Calculated properties

Task: estimate the r2SCAN+rVV10 result for Mg5O4(OH)2 (P-3m1, No. 164).
Answer: number of 2p electrons per oxygen atom in filled states 5.5, centroid of the occupied O 2p PDOS (E_VBM = 0) -2.00 eV, number of 1s electrons per hydrogen atom in filled states 0.3 and centroid of the occupied H 1s PDOS (E_VBM = 0) -6.23 eV

Q: What does r2SCAN meta-GGA give for AgNiSe2 (P6_3/mmc, No. 194)?
A: The number of 4d electrons per silver atom in filled states is 9.8, the Ag 4d-band center vs. EF (occupied states) is -4.15 eV, the number of 3d electrons per nickel atom in filled states is 8.6, the Ni 3d-band center vs. EF (occupied states) is -2.66 eV, the number of 4p electrons per selenium atom in filled states is 4.6 and the Se 4p-band center vs. EF (occupied states) is -3.55 eV.

Task: estimate the r2SCAN meta-GGA result for LaAg2Sn (P6_3/mmc, No. 194).
Answer: number of 5d electrons per lanthanum atom in filled states 2.3, La 5d-band center vs. EF (occupied states) -2.05 eV, number of 4f electrons per lanthanum atom in filled states 0.2, La 4f-band center vs. EF (occupied states) -1.90 eV, number of 4d electrons per silver atom in filled states 9.7 and Ag 4d-band center vs. EF (occupied states) -4.99 eV

Q: What does r2SCAN meta-GGA give for SrRh2P2 (P3_221, No. 154)?
A: The number of 4d electrons per rhodium atom in filled states is 8.4, the centroid of the occupied Rh 4d PDOS (E_VBM = 0) is -3.27 eV, the number of 3p electrons per phosphorus atom in filled states is 3.7 and the centroid of the occupied P 3p PDOS (E_VBM = 0) is -4.16 eV.